Formula	Space group	Case	Method	Remark	Result
TeS2	R-3m	(0001) surface	r²SCAN+D4	-	VBM depth below vacuum 6.14 eV
BaRe4B4	P42/n, No. 86	-	Meep, on r²SCAN	-	image contrast of the mask's dense lines 96.1 %; mask ΔBF between two pitches 5.6 nm
MgHgZn2S4	I-42m, No. 121	-	Boltzmann equation in r²SCAN	-	off-diagonal fraction κOD/κL at 300 K (BTE, r2SCAN) 3.43 %; lattice thermal conductivity anisotropy κ_max/κ_min at 300 K (r2SCAN) 1.5; lattice thermal conductivity along the least conductive direction at 300 K (r2SCAN) 2.69 W/(m K); mean phonon Γ/ω (r2SCAN, 300 K) 1.8 %; κl,avg (300 K, phonon BTE, r2SCAN) 3.54 W/(m K)
ScVB4	P6/mmm, No. 191	spin-orbit: if heavy	phonons alone in r²SCAN, at 300 K	-	ρph(300 K) 10.80 μΩ·cm; electron MFP at 300 K (r²SCAN, incl. SOC correction if any) 18.0 nm
InGaAl5Sb5As2	P1, No. 1	-	r2SCAN	-	shear elastic modulus 34 GPa; Young's modulus 85 GPa
Mg2Ti2KrF14	P-1, No. 2	-	HSE06	-	theoretical bandgap energy 5.18 eV
LiMgPt6	Fm-3m, No. 225	-	Meep, on r²SCAN	-	polarization extinction ratio (PER) of the wire grid at 193 nm 16.0 dB; wire-grid transmission for the passed polarisation at 193 nm 26 %
BaSb2F12	P-1	-	r²SCAN+rVV10	-	theoretical bandgap energy 5.88 eV
OF2	Aea2	-	rev-vdW-DF2	-	formation energy -0.04 eV atom⁻¹
In2MoO6	P321, No. 150	-	r2SCAN	-	total magnetic moment per atom 0.00 μB per atom
Lu5Pb3Ge	C2/m	(010) surface	r2SCAN	-	WF 4.75 eV
NaSc2PS2	P-3m1, No. 164	-	r²SCAN+rVV10	-	cell volume per atom 19.5 A^3/atom
NiGaO2	P21/m, No. 11	-	r2SCAN	-	shear elastic modulus 72 GPa; Young's modulus 190 GPa
Bi3SbS6	R-3m, No. 166	temperature: 900, bands: hse06	Boltzmann transport at a constant relaxation time (r²SCAN's bands fitted to HSE06's, without spin-orbit coupling)	-	S (undoped, T = 900 K) -494 μV/K
Zr2S3Cl	R-3m, No. 166	-	r2SCAN	-	r.m.s. velocity on the Fermi surface 3.19 10⁵ m/s; plasma frequency for light polarized along a 2.75 eV; ωp,b 2.75 eV; Drude plasma frequency for E ∥ c 1.95 eV
Ga4V2O9	P-3c1, No. 165	-	Boltzmann equation in r²SCAN+U	-	wave-like tunneling fraction of the lattice thermal conductivity at 300 K from the Boltzmann transport equation with r2SCAN+U 16.85 %; mean relative phonon linewidth at 300 K (BTE, r2SCAN+U) 2.94 %
InGaSb2	I-42d	(101) surface	r²SCAN+rVV10	-	γ_surf 0.72 J m⁻²
NiPt2Se3	P42/mbc	-	HSE06	-	total magnetic moment per atom 0.00 μB per atom
LaSi2	P6/mmm	-	linear response in PBEsol	-	λ 0.94
Ca4VO5	I4/m, No. 87	temperature: 300	r²SCAN+U	-	4ph share of the scattering rate of heat-carrying phonons (r2SCAN+U, 300 K) 10 %; Λ50 (r2SCAN+U phonon BTE, 300 K) 74.4 nm
Pd3Pt5Se8	Pmmm, No. 47	-	Boltzmann equation in r²SCAN	without scattering by electrons	κL,max/κL,min at 300 K (r2SCAN, BTE) 1.99; smallest principal value of the lattice thermal conductivity tensor at 300 K from the Boltzmann transport equation with r²SCAN 12.08 W/(m K); κl,avg (300 K, phonon BTE, r2SCAN) 19.63 W/(m K); isotropically averaged lattice contribution to the thermal conductivity for a crystallite size of 50 nm at 300 K (DFT, r2SCAN) 7.6 W/(m K)
Bi3Ni2TaO9	P21/c, No. 14	-	r²SCAN+U	-	total magnetic moment per atom 0.00 μB per atom
ordered ZnTe0.5Se0.5	P-4m2, No. 115	temperature: 300	Boltzmann equation in r²SCAN+rVV10	-	direction-averaged lattice thermal conductivity κL at 300 K from dispersion-corrected r2SCAN 13.2 W/(m K); smallest principal value of the lattice thermal conductivity tensor at 300 K from the Boltzmann transport equation with r²SCAN 12.57 W/(m K); κL,max/κL,min at 300 K (r2SCAN, BTE) 1.07; mean ratio of phonon line width to phonon frequency at 300 K (DFT-BTE, r2SCAN) 1.11 %; off-diagonal fraction κOD/κL at 300 K (BTE, r2SCAN) 0.44 %
SrO2 (strontium dioxide)	C2/c, No. 15	-	rev-vdW-DF2	-	total magnetic moment per atom 0.00 μB per atom
half-Heusler MgNiBi	F-43m, No. 216	-	r²SCAN+rVV10	-	total magnetic moment per atom 0.00 μB per atom
Ba3Sn2SbO9	P-3m1	-	r2SCAN	-	reflectivity difference ΔR between polarisations at λ = 555 nm 1 points
(001) La3CdRh4O14 surface	C2, No. 5	-	r2SCAN	-	γ_surf 1.01 J m⁻²
Be2VBO6	C2, No. 5	temperature: 300, grain: 20	HSE06	-	maximum directional lattice thermal conductivity κ_lat at T = 300 K (BTE with HSE06 force constants) 25.78 W/(m K); directionally averaged lattice thermal conductivity κL of the isotopically pure crystal at 300 K from the HSE06 phonon BTE 22.54 W/(m K); four-phonon scattering fraction for heat-carrying phonons at 300 K (BTE, HSE06) 2.8 %; phonon mean-free-path at a normalised accumulated thermal conductivity of 0.5 at 300 K (Peierls–Boltzmann equation, HSE06) 60.8 nm; aa component of the lattice thermal conductivity tensor at 300 K (phonon Boltzmann equation, DFT-HSE06) 25.46 W/(m K); b-axis lattice thermal conductivity at 300 K (HSE06, phonon BTE) 23.05 W/(m K)
Mg3As2I12	P-3, No. 147	-	an independent-particle absorption spectrum (r²SCAN, shifted to HSE06's gap)	-	theoretical absorption onset offset E_onset − Eg 0.09 eV; birefringence at a wavelength of 589 nm 0.186; optical constant n at 589 nm 2.24
ScGeSbTe4	Pnma, No. 62	-	r2SCAN	-	cell volume per atom 32.1 A^3/atom
Li3Zr4Ni4In3Pb	R3m, No. 160	-	HSE06	-	theoretical bandgap energy 0.69 eV
GaGe2As	R3m, No. 160	-	r2SCAN	-	total magnetic moment per atom 0.00 μB per atom